Relaxed structures from a DFT study of these cases:
- MoO2Cl2 adsorbed on a full inhibitor layer of hexanethiol (bound by HexSH → C6H13S* + ½ H2; 5.9 per nm²) on bare Mo(110)
- the reaction MoO2Cl2 → MoO2Cl2* (between the inhibitors) at a full inhibitor layer of hexanethiol (bound by HexSH → C6H13S* + ½ H2; 5.9 per nm²) on bare Mo(110)
- the reaction [C6H13S]* + MoO2Cl2 → Cl* + [C6H13S]MoO2Cl* at a full inhibitor layer of hexanethiol (bound by HexSH → C6H13S* + ½ H2; 5.9 per nm²) on bare Mo(110)
- MoO2Cl2 adsorbed on a full inhibitor layer of hexanethiol (bound by HexSH → C6H13S* + ½ H2; 5.9 per nm²), less one molecule per cell, on bare Mo(110)
- the reaction MoO2Cl2 → MoOCl2* + O* at a full inhibitor layer of hexanethiol (bound by HexSH → C6H13S* + ½ H2; 5.9 per nm²), less one molecule per cell, on bare Mo(110)
- the reaction MoO2Cl2 → MoO2Cl* + Cl* at a full inhibitor layer of hexanethiol (bound by HexSH → C6H13S* + ½ H2; 5.9 per nm²), less one molecule per cell, on bare Mo(110)
- the reaction MoO2Cl2 → MoO2Cl2* (between the inhibitors) at a full inhibitor layer of hexanethiol (bound by HexSH → C6H13S* + ½ H2; 5.9 per nm²), less one molecule per cell, on bare Mo(110)
- the reaction [C6H13S]* + MoO2Cl2 → Cl* + [C6H13S]MoO2Cl* at a full inhibitor layer of hexanethiol (bound by HexSH → C6H13S* + ½ H2; 5.9 per nm²), less one molecule per cell, on bare Mo(110)

They can include metastable forms and reference structures, such as a clean host or a free molecule. Learned potentials proposed many of the starting structures, and made any amorphous part.

A slab (C48H104Mo88S8), relaxed in r2SCAN+rVV10 with the first 44 atoms held:
248
Lattice="12.9631 0 0 -6.1003 11.8623 0 0 0 30" pbc="T T F"
Mo 6.482 0 6
Mo 9.15 0.539 6
Mo 11.819 1.078 6
Mo 1.525 1.618 6
Mo 4.194 2.157 6
Mo 6.863 2.696 6
Mo 9.532 3.235 6
Mo -0.762 3.774 6
Mo 1.906 4.314 6
Mo 4.575 4.853 6
Mo 7.244 5.392 6
Mo -3.05 5.931 6
Mo -0.381 6.47 6
Mo 2.288 7.01 6
Mo 4.957 7.549 6
Mo 7.625 8.088 6
Mo -2.669 8.627 6
Mo 0 9.166 6
Mo 2.669 9.706 6
Mo 5.338 10.245 6
Mo -4.957 10.784 6
Mo -2.288 11.323 6
Mo 0 0 8.223
Mo 2.669 0.539 8.223
Mo 5.338 1.078 8.223
Mo 8.007 1.618 8.223
Mo 10.676 2.157 8.223
Mo 0.381 2.696 8.223
Mo 3.05 3.235 8.223
Mo 5.719 3.774 8.223
Mo 8.388 4.314 8.223
Mo -1.906 4.853 8.223
Mo 0.763 5.392 8.223
Mo 3.431 5.931 8.223
Mo 6.1 6.47 8.223
Mo 8.769 7.01 8.223
Mo -1.525 7.549 8.223
Mo 1.144 8.088 8.223
Mo 3.813 8.627 8.223
Mo 6.482 9.166 8.223
Mo -3.813 9.706 8.223
Mo -1.144 10.245 8.223
Mo 1.525 10.784 8.223
Mo 4.194 11.323 8.223
Mo 11.805 1.106 10.425
Mo 1.547 1.608 10.438
Mo 4.208 2.129 10.444
Mo 9.519 3.22 10.429
Mo 7.254 5.379 10.432
Mo -0.385 6.482 10.436
Mo -2.677 8.61 10.403
Mo 2.661 9.722 10.427
Mo 5.364 10.232 10.435
Mo -4.963 10.78 10.44
Mo 0.378 11.848 10.446
Mo 9.143 0.546 10.456
Mo 6.852 2.69 10.467
Mo -0.756 3.786 10.496
Mo 1.918 4.309 10.472
Mo 4.568 4.859 10.475
Mo 9.91 5.921 10.468
Mo 2.279 7.005 10.5
Mo 4.963 7.554 10.474
Mo 7.628 8.088 10.482
Mo -0.005 9.176 10.462
Mo -2.283 11.314 10.472
Mo 12.914 0.019 12.554
Mo 8.041 1.638 12.591
Mo 2.963 3.215 12.575
Mo 8.326 4.32 12.624
Mo -1.942 4.821 12.579
Mo 6.074 6.454 12.576
Mo -1.549 7.549 12.594
Mo 1.184 8.177 12.645
Mo 3.782 8.653 12.608
Mo -3.788 9.658 12.58
Mo -1.12 10.287 12.583
Mo 4.202 11.344 12.576
Mo 2.636 0.533 12.662
Mo 5.251 1.079 12.652
Mo 10.651 2.17 12.668
Mo 0.319 2.699 12.663
Mo 5.743 3.756 12.654
Mo 0.719 5.467 12.747
Mo 3.495 5.966 12.718
Mo 8.84 7.006 12.67
Mo 6.518 9.19 12.743
Mo 1.488 10.783 12.663
S -4.863 10.886 14.324
S 2.347 4.619 14.407
S -0.081 7.126 14.435
S 5.253 7.87 14.376
S 2.818 11.839 14.482
S -1.09 2.994 14.634
S 8.11 5.651 14.64
S 5.156 2.437 14.688
H 11.848 0.745 15.502
H 7.387 2.929 15.462
H 2.848 9.794 15.734
H 6.893 1.278 15.853
C 6.577 2.319 15.871
H -2.732 5.695 15.868
C 12.057 1.714 15.966
H 2.403 2.862 15.976
H 9.397 4.14 15.982
C 9.264 5.222 16.042
H 0.261 8.841 16.042
C 2.501 3.941 16.122
C 0.259 7.751 16.148
C 2.982 10.833 16.054
H 0.151 1.744 16.243
C 5.628 8.087 16.174
H -2.67 10.183 16.198
C -4.611 11.066 16.154
H 1.863 0.223 16.294
H 6.673 7.785 16.286
H 3.532 4.145 16.417
H 1.272 7.422 16.394
H 5.532 9.159 16.37
H 4.024 10.975 16.356
H -3.971 9.034 16.456
H -5.604 10.991 16.603
H 0.485 4.384 16.701
C -3.633 10.049 16.703
H 4.823 6.203 16.787
H 3.657 7.519 16.791
H -1.764 7.628 16.834
H 0.998 11.092 16.831
H 10.124 1.884 16.88
C 4.696 7.264 17.036
C 1.495 4.464 17.119
H -0.817 6.181 17.146
C -0.774 7.276 17.15
C 11.179 1.986 17.166
H 7.516 5.531 17.23
C 2.034 11.231 17.163
C 6.202 2.756 17.274
H 5.826 3.788 17.255
H 1.678 5.525 17.321
H 8.25 0.437 17.381
C 8.602 5.63 17.35
H 4.221 1.925 17.527
H 11.31 3.027 17.487
H 8.786 6.694 17.551
H 5.523 0.807 17.882
H 7.127 2.787 17.867
H 11.32 0.014 18.039
C 5.209 1.852 17.997
H 1.386 2.613 18.21
C -3.48 10.216 18.217
C 11.502 1.057 18.332
H 8.923 3.728 18.286
H 2.096 9.37 18.257
C 1.591 3.672 18.419
C 2.279 10.437 18.443
H -3.323 11.278 18.442
C 4.943 7.488 18.523
H -0.388 1.12 18.56
C 9.014 4.787 18.551
C -0.48 7.774 18.562
H -0.463 8.871 18.563
H -2.574 9.7 18.554
H 7.355 10.087 18.613
H 4.859 8.56 18.747
H 3.337 10.52 18.722
H 2.621 3.711 18.795
H 10.071 4.944 18.791
H 5.973 7.204 18.773
H 0.529 7.457 18.86
H 8.236 8.603 18.907
C -4.667 9.694 19.02
H -0.384 4.158 19.12
H 2.942 7.01 19.147
H 4.042 5.642 19.166
H -2.505 7.496 19.239
H 0.358 10.84 19.335
H 9.631 1.339 19.351
C 3.97 6.714 19.4
C 5.113 2.186 19.481
C 0.645 4.168 19.502
H 7.093 4.962 19.489
C 10.703 1.383 19.584
H 4.819 3.239 19.603
H -1.424 6.181 19.649
C -1.488 7.272 19.587
C 1.419 10.912 19.607
H 0.876 5.216 19.73
H 7.707 0.118 19.783
H 3.138 1.419 19.85
C 8.149 5.071 19.773
H 6.112 2.106 19.931
H 10.9 2.421 19.878
H 4.418 0.251 20.101
H 8.273 6.119 20.078
C 4.149 1.302 20.259
C -4.59 10.047 20.5
H 4.662 11.29 20.465
H 0.431 2.312 20.561
H 8.332 3.115 20.633
H -4.656 11.136 20.612
H 1.442 9.078 20.72
C 11.001 0.458 20.755
C 0.717 3.347 20.782
C 4.199 6.921 20.891
H -1.361 8.95 20.915
H 6.29 9.646 20.944
H -3.606 9.764 20.892
C 1.659 10.138 20.896
H 12.077 0.467 20.964
C 8.436 4.158 20.956
C -1.294 7.858 20.977
H 1.757 3.305 21.124
H 5.213 6.594 21.148
H 4.158 7.994 21.113
H 2.723 10.189 21.157
H 9.483 4.275 21.26
H -0.278 7.639 21.327
H 7.358 8.284 21.251
C 7.279 9.373 21.317
H 3.212 5.105 21.539
H 2.166 6.524 21.526
H -1.209 3.95 21.568
C 4.142 1.61 21.75
C 3.181 6.179 21.744
H -3.328 7.543 21.658
H 9.154 0.841 21.815
H -0.242 10.643 21.814
H 3.878 2.654 21.935
C -0.165 3.907 21.888
H 6.472 4.282 21.859
C 10.228 0.834 22.011
C -2.307 7.333 21.985
C 7.52 4.423 22.141
H -2.216 6.25 22.101
C 0.823 10.656 22.058
H 5.131 1.443 22.185
H 0.14 4.924 22.15
H 3.428 0.984 22.29
H 1.087 11.688 22.3
H 10.505 1.834 22.353
H 7.328 9.648 22.373
H 7.631 5.45 22.5
H 10.414 0.135 22.829
H -0.119 3.299 22.793
H 3.36 6.321 22.812
H 7.733 3.752 22.976
H -2.172 7.786 22.969
H 0.965 10.057 22.96

A slab (C48Cl2H104Mo89O2S8), relaxed in r2SCAN+rVV10 with the first 44 atoms held:
253
Lattice="12.9631 0 0 -6.1003 11.8623 0 0 0 32.5" pbc="T T F"
Mo 6.482 0 6
Mo 9.15 0.539 6
Mo 11.819 1.078 6
Mo 1.525 1.618 6
Mo 4.194 2.157 6
Mo 6.863 2.696 6
Mo 9.532 3.235 6
Mo -0.762 3.774 6
Mo 1.906 4.314 6
Mo 4.575 4.853 6
Mo 7.244 5.392 6
Mo -3.05 5.931 6
Mo -0.381 6.47 6
Mo 2.288 7.01 6
Mo 4.957 7.549 6
Mo 7.625 8.088 6
Mo -2.669 8.627 6
Mo 0 9.166 6
Mo 2.669 9.706 6
Mo 5.338 10.245 6
Mo -4.957 10.784 6
Mo -2.288 11.323 6
Mo 0 0 8.223
Mo 2.669 0.539 8.223
Mo 5.338 1.078 8.223
Mo 8.007 1.618 8.223
Mo 10.676 2.157 8.223
Mo 0.381 2.696 8.223
Mo 3.05 3.235 8.223
Mo 5.719 3.774 8.223
Mo 8.388 4.314 8.223
Mo -1.906 4.853 8.223
Mo 0.763 5.392 8.223
Mo 3.431 5.931 8.223
Mo 6.1 6.47 8.223
Mo 8.769 7.01 8.223
Mo -1.525 7.549 8.223
Mo 1.144 8.088 8.223
Mo 3.813 8.627 8.223
Mo 6.482 9.166 8.223
Mo -3.813 9.706 8.223
Mo -1.144 10.245 8.223
Mo 1.525 10.784 8.223
Mo 4.194 11.323 8.223
Mo 9.153 0.54 10.446
Mo 11.807 1.099 10.418
Mo 1.532 1.633 10.407
Mo 4.205 2.137 10.443
Mo 6.855 2.692 10.433
Mo 9.545 3.252 10.437
Mo 7.259 5.376 10.408
Mo -0.389 6.489 10.447
Mo 4.953 7.54 10.441
Mo -2.701 8.631 10.443
Mo 0.006 9.163 10.448
Mo 2.67 9.717 10.392
Mo 5.365 10.227 10.43
Mo -2.274 11.319 10.449
Mo 0.405 11.83 10.449
Mo -0.735 3.781 10.464
Mo 1.917 4.322 10.499
Mo 4.56 4.846 10.487
Mo -3.036 5.961 10.497
Mo 2.281 6.982 10.507
Mo 7.64 8.117 10.515
Mo -4.989 10.779 10.457
Mo 4.193 11.342 12.548
Mo 2.585 0.537 12.558
Mo 8.141 1.654 12.583
Mo 0.298 2.672 12.609
Mo 8.31 4.211 12.568
Mo -1.918 4.888 12.623
Mo 6.139 6.41 12.563
Mo 1.185 8.209 12.595
Mo 3.74 8.673 12.553
Mo -1.211 10.324 12.606
Mo 6.852 11.829 12.596
Mo 5.491 1.172 12.665
Mo 10.711 2.158 12.661
Mo 3.059 3.191 12.674
Mo 5.779 3.757 12.697
Mo 8.768 6.968 12.723
Mo -1.513 7.676 12.678
Mo 0.651 5.441 12.752
Mo 3.533 5.965 12.758
Mo 6.381 9.084 12.752
Mo 1.52 10.804 12.75
Mo -3.828 9.834 12.878
O -0.128 11.351 13.993
O 2.881 1.59 14.23
S 4.986 7.579 14.297
S 2.305 4.666 14.391
S 9.404 5.229 14.372
S 9.046 0.027 14.514
S 0.065 7.204 14.458
S 7.424 10.435 14.49
Mo 4.104 0.122 14.569
Cl -3.117 8.207 14.588
S -1 2.881 14.678
S 5.455 2.469 14.852
H 7.74 2.822 15.513
H 11.73 0.647 15.557
H 2.811 9.77 15.63
H 2.079 2.858 15.87
C 12.057 1.589 15.999
C 6.883 2.348 15.998
H 0.202 9.03 15.972
C 3.088 10.761 16.004
H 7.092 1.286 16.114
C 2.332 3.902 16.063
C 5.328 7.659 16.106
C 0.296 7.953 16.141
C 9.673 4.923 16.16
H 6.326 7.225 16.202
H 4.163 10.757 16.218
H 0.149 1.507 16.269
H 9.534 3.848 16.265
H -2.23 5.138 16.31
H 5.377 8.725 16.341
C -5.439 10.648 16.342
H 3.379 3.934 16.375
H 1.329 7.723 16.416
H -4.886 11.586 16.436
H 0.387 4.574 16.632
H 4.256 5.892 16.672
H -3.762 9.395 16.709
H 6.496 10.82 16.671
H 3.323 7.379 16.802
Cl -1.684 10.999 16.751
H 10.159 2.006 16.891
H 7.752 5.497 16.939
H -1.703 7.747 16.888
H 8.976 6.76 17.048
C 4.315 6.945 16.967
H 1.218 11.119 17.015
C 1.395 4.536 17.061
C 8.811 5.682 17.143
H 7.666 8.636 17.125
C -4.739 9.575 17.15
C 11.215 2.009 17.188
H 6.237 4.039 17.154
C -0.688 7.47 17.189
C 2.293 11.16 17.227
C 6.54 2.998 17.33
H 1.697 5.567 17.275
H -0.655 6.38 17.269
H -1.503 3.046 17.45
H 8.625 0.333 17.505
H 4.531 2.264 17.544
H 7.461 3.043 17.927
C 5.45 2.3 18.136
H 1.015 2.709 18.132
H 2.349 9.212 18.143
H 11.046 0.123 18.23
H 5.725 1.253 18.304
C 1.391 3.717 18.348
C 11.382 1.147 18.434
C 4.71 7.068 18.433
H -0.398 9.19 18.425
C 2.629 10.242 18.398
C 9.181 5.208 18.548
C -0.373 8.102 18.541
H 3.719 10.227 18.542
H 9.135 4.114 18.578
H 5.683 6.582 18.579
C -4.529 10.027 18.601
H -4.236 11.084 18.609
H -0.518 1.071 18.699
H 2.423 3.581 18.692
H -2.732 5.463 18.735
H 4.866 8.126 18.676
H 0.651 7.839 18.837
H -3.661 9.491 19.003
H -0.469 4.466 19.132
H 3.479 5.447 19.145
H 6.356 10.304 19.177
H 9.535 1.77 19.346
H 5.241 4.09 19.301
H 2.755 7.033 19.323
H -2.363 7.819 19.315
C 3.703 6.486 19.41
C 5.198 3.008 19.469
C 0.571 4.342 19.464
H 7.283 5.448 19.532
C 7.261 9.803 19.547
C 10.6 1.718 19.612
H 8.325 6.86 19.643
H 7.024 8.732 19.579
H 0.88 10.605 19.603
H 0.946 5.353 19.671
C 8.325 5.762 19.675
C -1.328 7.696 19.657
C 1.97 10.637 19.711
H 4.183 2.794 19.825
H 10.913 2.756 19.78
H -1.204 6.631 19.883
H 2.218 11.679 19.947
H 7.193 2.545 20.155
H 5.7 0.492 20.488
H 0.187 2.528 20.546
C 6.18 2.61 20.573
H 2.057 8.712 20.648
C 0.598 3.523 20.747
H -1.267 9.571 20.696
H 4.322 11.763 20.735
C 4.203 6.55 20.847
C 10.757 0.929 20.902
H 5.122 5.957 20.924
C -1.111 8.509 20.925
C 2.402 9.73 20.856
H 3.497 9.671 20.866
H 1.64 3.359 21.046
C 8.815 5.289 21.038
C 7.574 10.288 20.959
H -5.305 11.381 20.953
H 8.812 4.194 21.056
H 4.491 7.581 21.079
H 11.819 0.86 21.16
C 5.798 1.289 21.228
H 9.86 5.593 21.154
H -0.064 8.415 21.23
H -4.398 9.917 21.244
H 6.22 3.393 21.338
H -1.214 4.345 21.599
H 4.837 1.384 21.739
H 2.923 5.013 21.679
H 8.919 1.602 21.838
H 2.265 6.644 21.812
H -3.064 8.14 21.788
H 5.554 10.212 21.755
C -0.17 4.185 21.881
C 3.187 6.057 21.864
H 6.538 0.969 21.963
H 6.498 8.755 22.046
C 6.553 9.845 21.998
C 9.988 1.544 22.063
H 0.257 5.162 22.121
C -2.012 8.092 22.078
H 6.964 5.474 22.157
C 7.998 5.825 22.203
H 7.973 6.918 22.195
C 1.908 10.175 22.224
H 0.82 10.266 22.241
H 10.335 2.559 22.266
H -1.805 7.065 22.388
H 2.322 11.149 22.49
H -0.159 3.581 22.79
H 3.569 6.129 22.885
H -1.877 8.736 22.949
H 10.106 0.963 22.98
H 2.197 9.465 23.003
H 6.808 10.211 22.994
H 8.413 5.51 23.163

A slab (C48Cl2H104Mo89O2S8), relaxed in r2SCAN+rVV10 with the first 44 atoms held:
253
Lattice="12.9631 0 0 -6.1003 11.8623 0 0 0 32.5" pbc="T T F"
Mo 6.482 0 6
Mo 9.15 0.539 6
Mo 11.819 1.078 6
Mo 1.525 1.618 6
Mo 4.194 2.157 6
Mo 6.863 2.696 6
Mo 9.532 3.235 6
Mo -0.762 3.774 6
Mo 1.906 4.314 6
Mo 4.575 4.853 6
Mo 7.244 5.392 6
Mo -3.05 5.931 6
Mo -0.381 6.47 6
Mo 2.288 7.01 6
Mo 4.957 7.549 6
Mo 7.625 8.088 6
Mo -2.669 8.627 6
Mo 0 9.166 6
Mo 2.669 9.706 6
Mo 5.338 10.245 6
Mo -4.957 10.784 6
Mo -2.288 11.323 6
Mo 0 0 8.223
Mo 2.669 0.539 8.223
Mo 5.338 1.078 8.223
Mo 8.007 1.618 8.223
Mo 10.676 2.157 8.223
Mo 0.381 2.696 8.223
Mo 3.05 3.235 8.223
Mo 5.719 3.774 8.223
Mo 8.388 4.314 8.223
Mo -1.906 4.853 8.223
Mo 0.763 5.392 8.223
Mo 3.431 5.931 8.223
Mo 6.1 6.47 8.223
Mo 8.769 7.01 8.223
Mo -1.525 7.549 8.223
Mo 1.144 8.088 8.223
Mo 3.813 8.627 8.223
Mo 6.482 9.166 8.223
Mo -3.813 9.706 8.223
Mo -1.144 10.245 8.223
Mo 1.525 10.784 8.223
Mo 4.194 11.323 8.223
Mo 9.138 0.519 10.429
Mo 11.794 1.078 10.428
Mo 1.525 1.616 10.439
Mo 6.859 2.692 10.442
Mo 7.259 5.375 10.424
Mo -3.027 5.953 10.428
Mo 7.629 8.101 10.437
Mo -2.644 8.619 10.402
Mo 0.003 9.198 10.44
Mo 5.373 10.202 10.402
Mo -4.953 10.795 10.437
Mo -2.305 11.331 10.437
Mo 6.499 0.009 10.483
Mo 4.188 2.154 10.455
Mo 9.544 3.231 10.508
Mo -0.769 3.768 10.504
Mo 1.903 4.33 10.463
Mo 4.571 4.836 10.453
Mo -0.372 6.486 10.49
Mo 2.297 7 10.464
Mo 4.966 7.543 10.464
Mo 2.644 9.684 10.475
Mo -3.759 9.719 12.545
Mo 4.237 11.233 12.498
Mo 12.953 0.002 12.567
Mo 5.25 1.079 12.616
Mo 8.433 4.416 12.557
Mo 6.205 6.567 12.577
Mo 8.802 7.032 12.601
Mo -1.499 7.553 12.607
Mo 3.892 8.626 12.596
Mo -1.168 10.236 12.59
Mo 7.823 1.761 12.749
Mo 10.554 2 12.673
Mo 0.239 2.661 12.654
Mo 2.926 3.17 12.696
Mo 0.824 5.422 12.674
Mo 3.616 5.913 12.739
Mo 1.136 8.116 12.743
Mo 6.562 9.219 12.744
Mo 1.551 10.849 12.705
Mo 2.642 0.55 12.759
Mo 5.719 3.807 12.753
Mo -1.872 4.897 12.825
O 1.357 3.822 13.824
O 4.132 4.272 13.993
S 9.185 0.395 14.27
S 1.984 6.609 14.427
S 0.303 9.628 14.448
S -4.787 10.851 14.371
S -1.349 3.178 14.459
S 7.364 3.515 14.477
S -2.751 6.537 14.495
S 5.405 7.879 14.451
Mo 4.232 2.262 14.587
H 10.876 0.377 15.891
H 0.528 3.086 15.898
H 7.706 5.397 15.861
H -2.351 8.449 15.862
C 9.801 0.211 15.995
Cl 4.921 0.439 15.987
H 2.054 9.542 16.047
H -3.188 10.498 16.039
C -0.533 2.9 16.087
C 7.658 4.334 16.106
H 1.562 5.025 16.13
C 1.558 6.116 16.143
C -2.244 7.381 16.064
H 7.103 7.737 16.083
C 1.068 10.01 16.093
C -4.273 10.583 16.138
H 1.166 11.094 16.073
H -1.183 7.167 16.194
C 6.017 7.802 16.198
H 3.548 11.019 16.233
H -0.657 1.833 16.284
H 0.548 6.492 16.319
H 8.647 4.015 16.444
H -4.691 9.614 16.419
H 5.656 6.845 16.585
H 1.784 0.79 16.692
H 9.346 2.161 16.74
Cl 3.126 3.089 16.665
H 5.598 4.357 16.667
H 5.909 9.904 16.651
C 9.179 1.12 17.027
H -0.952 4.811 16.969
H 3.529 6.222 16.958
H 2.65 7.751 17.005
H 8.095 0.973 17.071
C 6.551 4.009 17.08
C 2.547 6.67 17.147
H 8.848 7.163 17.099
C 5.62 8.95 17.105
H -0.79 9.801 17.144
C -4.612 11.688 17.114
H 6.443 2.923 17.186
C -1.06 3.751 17.223
H 4.531 8.972 17.226
C -3.058 6.925 17.259
C 0.269 9.583 17.305
H -5.693 11.722 17.307
H 10.833 3.571 17.38
H -3.001 5.836 17.353
H 0.361 8.504 17.469
H -2.771 11.388 18.143
H 10.901 1.013 18.303
H 0.779 3.632 18.324
H 6.952 5.718 18.337
H 7.383 8.778 18.321
C 9.822 0.828 18.378
C 6.776 4.64 18.449
H 0.557 11.416 18.37
C -3.833 11.457 18.409
C -0.285 3.438 18.499
H -2.68 8.663 18.476
C 6.295 8.772 18.465
C 0.754 10.349 18.534
C 2.118 6.391 18.585
C -2.576 7.573 18.551
H 1.844 10.244 18.623
H 3.622 11.619 18.593
H -0.354 2.364 18.708
H 1.048 6.614 18.698
H -1.501 7.384 18.671
H 2.234 5.321 18.797
H 6.053 7.773 18.848
H -4.112 10.489 18.847
H 7.69 4.23 18.893
H 4.683 4.802 18.88
H 2.318 1.658 18.982
H 6.161 10.812 19.167
H 9.348 2.691 19.357
C 5.583 4.416 19.374
H 2.77 8.282 19.367
C 2.113 0.691 19.454
H 5.411 3.337 19.485
H -0.713 5.291 19.518
H 3.973 7.011 19.49
C 5.936 9.801 19.529
C 9.263 1.614 19.553
C 2.9 7.216 19.598
H 8.191 1.406 19.665
C -0.762 4.212 19.72
H 8.577 7.257 19.685
H 4.855 9.773 19.72
H -0.988 9.997 19.746
H 1.077 0.726 19.818
C -3.309 7.07 19.788
C 0.102 9.907 19.834
H -1.819 3.987 19.913
H 9.765 5.98 19.856
H 0.306 8.842 20.004
H 4.085 0.407 20.231
C 3.065 0.487 20.626
H 5.929 6.129 20.634
H 7.768 9.56 20.622
H 11.067 1.494 20.703
C 10.003 1.262 20.837
H 1.112 4.119 20.759
C 5.738 5.054 20.751
C 6.691 9.544 20.828
H 0.328 11.768 20.882
H 9.952 0.177 20.983
C 0.059 3.893 20.962
C 2.481 6.966 21.04
H -2.928 8.8 21.003
C 0.58 10.712 21.035
H 0.018 2.814 21.148
H 7.826 4.569 21.116
H 1.403 7.145 21.135
C -2.802 7.712 21.071
H 1.676 10.668 21.083
H -3.25 11.387 21.11
H 3.236 2.569 21.191
H -1.721 7.543 21.153
H 6.468 8.526 21.17
H 4.791 4.971 21.293
H 2.632 5.909 21.284
C 6.849 4.43 21.583
H 6.6 11.559 21.622
C 3.009 1.606 21.657
H 6.686 3.355 21.694
H 3.081 8.9 21.811
C 6.372 10.537 21.936
H 9.512 3.054 21.957
H -0.366 5.726 22.041
H 4.312 7.648 21.978
C 3.237 7.84 22.03
H 2.015 1.683 22.105
C 9.475 1.968 22.075
C -0.405 4.645 22.2
H 5.313 10.501 22.204
H 8.435 1.696 22.268
C -3.502 7.187 22.316
H 8.385 7.368 22.265
C -0.016 10.224 22.348
H -1.107 10.292 22.327
H 9.607 6.108 22.418
H 3.728 1.446 22.464
H -1.437 4.387 22.451
H 0.245 9.178 22.529
H 6.901 4.866 22.583
H 6.952 10.327 22.837
H 10.059 1.708 22.961
H 0.216 4.415 23.068
H 2.916 7.662 23.058
H -3.123 7.662 23.222
H 0.341 10.81 23.197
